Calculated properties

crystal & space group & system & method & remark & result \\
\hline
the reaction CHCHCHCHCHC* → CHCHCH* + CHCHC* on Si-terminated tetragonal MoSi2(112) & - & - & RPBE//rev-vdW-DF2 & not checked against measurements & ΔE$_{rxn}$ (species adsorbed separately) 0.01 eV \\
Ti(N(CH3)2)2 adsorbed on N/Ti-terminated TiN(100) & - & - & rev-vdW-DF2 & - & Bader charge on the adsorbate (net) -0.08 e; work-function difference between the surface with and without the adsorbate, one adsorbate per 1.07 nm² -0.25 eV; top harmonic vibrational frequency of the adsorbed species 3006 cm^-1 \\
β-Ga2O3 & C2/m & vacancy of Ga, charge +2, spin 3/2, on the Ga site with 4 O at a mean 1.84 Å, about C1 symmetry, nucleus: O with 1 O at 1.31 Å, 6.47 Å from the atom with the most spin & HSE06 hybrid DFT & a lower, rearranged state exists; the state is in doubt; the ground state is unsure & ¹⁷O HFC principal value A$_{ii}$ (lowest in magnitude) 15.7 MHz; ¹⁷O A-tensor eigenvalue of intermediate magnitude 18.6 MHz; principal component of A(¹⁷O) with the largest absolute value -88.7 MHz; core contribution to the ¹⁷O Fermi contact term 30.1 MHz \\
the reaction SiHN(CH3)2* → SiN(CH3)2* + H* on Si-terminated CoSi2(111) & - & - & rev-vdW-DF2 & not checked against measurements & ΔE$_{rxn}$ (species adsorbed separately) 0.03 eV \\
gas-phase ion-pair formation e⁻ + Al(NMe2)3 → Al(NMe2)2⁺ + NMe2⁻ + e⁻ & - & - & ωB97M-V//ωB97X-D3(BJ) & not checked against measurements & 0 K thermochemical threshold energy 9.75 eV \\
Pca2₁ Hf$_{0.5}$Zr$_{0.5}$O$_{2}$ with 6.25% Pb on cation sites, compensated by vacancies on 3.12% of O sites & - & stress-free, one quasi-random Hf15Zr15Pb2O62 cell, uniform polarization reversal with the polar and spacer layers swapping roles & r2SCAN+rVV10 & - & volume per cation at the transition state 34.10 Å3; theoretical band-gap energy (at the transition state) 3.40 eV \\
SnO$_{2}$:Bi (P42/mnm, 4.17% of the Sn sublattice, [Bi] = 1.1×10²¹ cm⁻³) & - & periodic array of neutral dopants, at the undoped r2SCAN lattice, no spin-orbit coupling & TASK on r2SCAN geometries & not checked against measurements; its carriers are neither clearly free nor bound & total moment μ$_{tot}$ per dopant 0.99 μ_B; Bi local moment 0.30 μ_B; magnetic moment on the nearest neighbors of Bi 0.62 μ_B \\
orthorhombic LuCoC$_{2}$ & Amm2 & r2SCAN structure, axes a < b < c & LAK + Boltzmann transport with a constant relaxation time & the same calculation in r2SCAN missed its lab check on Hall coefficients for a constant mean free path; a component's sign depends on the scattering that is assumed; so anisotropic that a polycrystal's value can lie far from the mean & ordinary R$_{H}$ (B ∥ a, B → 0, 295 K) 6.28 ×10⁻¹⁰ m³/C; weak-field ordinary Hall coefficient at 295 K with the magnetic field along the b axis -1.14 ×10⁻¹⁰ m³/C; R$_{H}$ (ordinary, B → 0, B ∥ c, T = 295 K, negative if electron-like) -4.31 ×10⁻¹⁰ m³/C; direction-averaged ordinary low-field Hall coefficient R$_{H}$ at 295 K (negative for electrons) 0.275 ×10⁻¹⁰ m³/C \\